{"formula": "cubic ceria (CeO2)", "sg": "Fm-3m", "case": "fluorite-type structure, in shear on (001) along [100], other stresses relaxed", "xc": "r2SCAN", "bond distance r_Ce–O (bond with the largest elongation, shear strain 0%) [Å]": 2.356, "bond distance r_Ce–O (bond with the largest elongation, shear strain 1.4%) [Å]": 2.366, "bond distance r_Ce–O (bond with the largest elongation, shear strain 3.5%) [Å]": 2.382, "bond distance r_Ce–O (bond with the largest elongation, shear strain 7%) [Å]": 2.410, "bond distance r_Ce–O (bond with the largest elongation, shear strain 10.5%) [Å]": 2.441, "bond distance r_Ce–O (bond with the largest elongation, shear strain 14%) [Å]": 2.474}